Simulation summary

We ran r²SCAN on Mn6Co5Ru [Immm] and found that its volume dependence of the magnetic moment, ∂ln m/∂ln V is 0.53 and its bulk modulus −V(∂P/∂V) is 200 GPa.
We ran r²SCAN on tetragonal NbCo₃In₂ [P4/mmm, #123] and found that its volume dependence of the magnetic moment, ∂ln m/∂ln V is 1.47 and its bulk modulus −V(∂P/∂V) is 130 GPa.
We ran r²SCAN+U on orthorhombic SrLa₃Co₂Ti₂O₁₂ [C222, #21] and found that its volume dependence of the magnetic moment, ∂ln m/∂ln V is 0.01 and its bulk modulus −V(∂P/∂V) is 181 GPa.
When Ta2FeIr9 [P4/mmm] is calculated with r²SCAN, the volume dependence of the magnetic moment, ∂ln m/∂ln V is 0.67 and the bulk modulus −V(∂P/∂V) is 332 GPa.
We ran r²SCAN on Ti6PdSn [Pm-3] and found that its volume dependence of the magnetic moment, ∂ln m/∂ln V is 7.44 and its bulk modulus −V(∂P/∂V) is 130 GPa.
When orthorhombic Ti₃Zn₅ [Cmmm, #65] is calculated with r²SCAN, the volume dependence of the magnetic moment, ∂ln m/∂ln V is 1.31 and the bulk modulus −V(∂P/∂V) is 108 GPa.
When CaFeRuAs2 [I-4m2] is calculated with r²SCAN, the volume dependence of the magnetic moment, ∂ln m/∂ln V is 0.38 and the bulk modulus −V(∂P/∂V) is 76.7 GPa.
We ran r²SCAN on cubic Ni₅PdS₈ [F4̄3m, #216] and found that its volume dependence of the magnetic moment, ∂ln m/∂ln V is 11.7 and its bulk modulus −V(∂P/∂V) is 108 GPa.
We ran r²SCAN on Zr2Co3Cu [P63/mmc] and found that its volume dependence of the magnetic moment, ∂ln m/∂ln V is 1.57 and its bulk modulus −V(∂P/∂V) is 148 GPa.
We ran r²SCAN+U on orthorhombic Bi₂FeIrO₈ [Cmmm, #65] and found that its volume dependence of the magnetic moment, ∂ln m/∂ln V is 0.67 and its bulk modulus −V(∂P/∂V) is 142 GPa.
When orthorhombic YCo₃Ga₂ [Cmmm, #65] is calculated with r²SCAN, the volume dependence of the magnetic moment, ∂ln m/∂ln V is 1.83 and the bulk modulus −V(∂P/∂V) is 115 GPa.
When Zn3MnS4 [P3m1] is calculated with r²SCAN, the volume dependence of the magnetic moment, ∂ln m/∂ln V is 0.18 and the bulk modulus −V(∂P/∂V) is 73.0 GPa.